{"formula": "Cd2Zn4S3Se3", "sg": "#156", "case": "antimony atom occupying a sulfur lattice site (Sb_S) (site 1 of 3), 1 out of 12", "xc": "r2SCAN+rVV10", "remark": "doubtful: the moment doesn't fit the electron count, so bands are partly filled on this k-mesh", "net spin moment of the cell [μB]": 0.556, "largest spin moment on one atom [μB]": 0.131}
{"formula": "NaMnBi", "sg": "#129", "case": "tin atom occupying a bismuth lattice site (Sn_Bi), 1 out of 8", "xc": "r²SCAN", "remark": "doubtful", "net spin moment of the cell [μB]": 0.009, "largest spin moment on one atom [μB]": 4.362}
{"formula": "W2Mo2STe7", "sg": "#156", "case": "neutral missing tellurium atom (v_Te) (site 5 of 7), calculated in a cell of 36 atoms", "xc": "r2SCAN+rVV10", "net spin moment of the cell [μB]": 2.004, "largest spin moment on one atom [μB]": 0.643}
{"formula": "CoNi3Al2", "sg": "#99", "case": "neutral aluminum-on-nickel antisite (Al_Ni) (site 1 of 3), calculated in a cell of 24 atoms", "xc": "SCAN", "remark": "doubtful", "net spin moment of the cell [μB]": 6.537}
{"formula": "LiNiSO4F", "sg": "P-1", "case": "neutral O vacancy (site 1 of 4), 32-atom cell", "xc": "PBEsol", "net spin moment of the cell [μB]": 0.000, "largest spin moment on one atom [μB]": 1.602}
{"formula": "1T-SnSe2", "case": "vanadium atom occupying a tin lattice site, 11.1% V doping", "xc": "r2SCAN+D3(BJ)", "net spin moment of the cell [μB]": 1.083, "largest spin moment on one atom [μB]": 1.531}
{"formula": "MnCo4Ga3", "sg": "#166", "case": "neutral missing cobalt atom (v_Co) (8-fold site), calculated in a cell of 32 atoms", "xc": "MGGAC", "remark": "doubtful", "net spin moment of the cell [μB]": 25.92}
{"formula": "chalcopyrite CuBS2", "case": "iron atom occupying a boron lattice site (Fe_B), 1 out of 8", "xc": "r²SCAN", "net spin moment of the cell [μB]": 5, "largest spin moment on one atom [μB]": 3.457}